Formula	Case	Theory	Remark	Result
α-cristobalite SiO2(101) with 4.9 single silanols per nm²	reaction O-Al(NMe2)2* + NH3 → O-Al(NH2)(NMe2)* + HNMe2 (co-reactant's ligand exchange; following O-H* + Al(NMe2)3 → O-Al(NMe2)2* + HNMe2; the grafted Al is bonded to one O and one OH of the surface), 1.63 nm² cell	RPBE//r2SCAN+rVV10	not checked against measurements; includes a rearrangement of the surface	energy of adsorption of the unreacted species (exothermic taken as negative) -0.65 eV
(111)-oriented germanium in which every top surface atom carries one H atom	etch step (*Ge)Si(OH)3 + H2O(g) → *GeH + Si(OH)4(g) (H2O breaking the last Si-Ge back bond), 1.25 nm² surface cell	r2SCAN+rVV10	not checked against measurements	adsorption energy of the pre-reaction complex (negative if exothermic) -0.52 eV; E(separated products) − E(separated reactants) -0.72 eV; final-state energy relative to the separated reactants (products still adsorbed) -0.92 eV; energy required to desorb the volatile reaction product 0.20 eV